{"formula": "Na2LiGaAs2", "sg": "Cmce", "xc": "r²SCAN", "electron DOS effective mass [m_0]": 0.17, "electron effective density of states (Nc) at 300 K [per cm³]": 1.7e+18, "ΔE to next CB [eV]": 0.28, "hole effective mass [m_0]": 0.59, "hole density-of-states effective mass [m_0]": 1.0, "effective density of states in the valence band at 300 K [per cm³]": 2.6e+19}
{"formula": "Ba2Pb2YCu3O8", "sg": "P2221", "xc": "r²SCAN", "electron DOS effective mass [m_0]": 1.6, "electron effective density of states (Nc) at 300 K [per cm³]": 5.1e+19, "energy offset of the next same-spin conduction band [eV]": 0.00, "hole effective mass [m_0]": 1.3, "hole density-of-states effective mass [m_0]": 3.5, "effective density of states in the valence band at 300 K [per cm³]": 1.7e+20}
{"formula": "KAsP2O8", "sg": "P-3", "xc": "r²SCAN", "electron DOS effective mass [m_0]": 1.2, "electron effective density of states (Nc) at 300 K [per cm³]": 3.5e+19, "ΔE to next CB [eV]": 3.27, "hole effective mass [m_0]": 3.3, "hole density-of-states effective mass [m_0]": 5.2, "effective density of states in the valence band at 300 K [per cm³]": 3e+20}
{"formula": "RbCuHfSe3", "sg": "P21/m", "xc": "r2SCAN+rVV10", "electron DOS effective mass [m_0]": 1.4, "electron effective density of states (Nc) at 300 K [per cm³]": 4.2e+19, "ΔE to next CB [eV]": 0.26, "hole effective mass [m_0]": 0.84, "hole density-of-states effective mass [m_0]": 1.8, "effective density of states in the valence band at 300 K [per cm³]": 6e+19}
{"formula": "CH3N2ORb", "sg": "Pbca", "xc": "r2SCAN+rVV10", "electron DOS effective mass [m_0]": 0.67, "electron effective density of states (Nc) at 300 K [per cm³]": 1.4e+19, "ΔE to next CB [eV]": 0.46, "hole effective mass [m_0]": 9.5, "hole density-of-states effective mass [m_0]": 13, "effective density of states in the valence band at 300 K [per cm³]": 1.2e+21}
{"formula": "BeIn2Br4", "sg": "P21/m", "xc": "r2SCAN+rVV10", "electron DOS effective mass [m_0]": 0.74, "electron effective density of states (Nc) at 300 K [per cm³]": 1.6e+19, "ΔE to next CB [eV]": 0.14, "hole effective mass [m_0]": 1.3, "hole density-of-states effective mass [m_0]": 2.8, "effective density of states in the valence band at 300 K [per cm³]": 1.2e+20}
{"formula": "C12H13CdCl2N5", "sg": "P-1", "xc": "r2SCAN+rVV10", "electron DOS effective mass [m_0]": 6.7, "electron effective density of states (Nc) at 300 K [per cm³]": 4.3e+20, "ΔE to next CB [eV]": 0.11, "hole effective mass [m_0]": 15, "hole density-of-states effective mass [m_0]": 7.7, "effective density of states in the valence band at 300 K [per cm³]": 5.4e+20}
{"formula": "C16H13FN2O2", "sg": "P-1", "xc": "r2SCAN+rVV10", "electron DOS effective mass [m_0]": 8.2, "electron effective density of states (Nc) at 300 K [per cm³]": 5.9e+20, "ΔE to next CB [eV]": 0.01, "hole effective mass [m_0]": 6.3, "hole density-of-states effective mass [m_0]": 6.6, "effective density of states in the valence band at 300 K [per cm³]": 4.3e+20}
{"formula": "NaCe(CO3)2", "sg": "Pmc21", "xc": "r2SCAN+U", "electron DOS effective mass [m_0]": 16, "electron effective density of states (Nc) at 300 K [per cm³]": 1.6e+21, "energy offset of the next same-spin conduction band [eV]": 0.00, "spin splitting between the conduction band edges [eV]": 0.86, "hole density-of-states effective mass [m_0]": 27, "effective density of states in the valence band at 300 K [per cm³]": 3.4e+21}
{"formula": "TaIrSn", "sg": "F-43m", "xc": "r²SCAN", "electron DOS effective mass [m_0]": 0.70, "electron effective density of states (Nc) at 300 K [per cm³]": 1.5e+19, "ΔE to next CB [eV]": 0.74, "hole effective mass [m_0]": 0.77, "hole density-of-states effective mass [m_0]": 3.3, "effective density of states in the valence band at 300 K [per cm³]": 1.5e+20}
{"formula": "C6H24F2N12O10P2", "sg": "P1", "xc": "r2SCAN+rVV10", "electron DOS effective mass [m_0]": 10, "electron effective density of states (Nc) at 300 K [per cm³]": 8.1e+20, "ΔE to next CB [eV]": 0.17, "hole effective mass [m_0]": 14, "hole density-of-states effective mass [m_0]": 13, "effective density of states in the valence band at 300 K [per cm³]": 1.1e+21}
{"formula": "TbErGeBr2", "sg": "P3m1", "xc": "r2SCAN+rVV10", "electron DOS effective mass [m_0]": 1.0, "electron effective density of states (Nc) at 300 K [per cm³]": 2.6e+19, "ΔE to next CB [eV]": 2.51, "hole effective mass [m_0]": 1.0, "hole density-of-states effective mass [m_0]": 2.3, "effective density of states in the valence band at 300 K [per cm³]": 8.9e+19}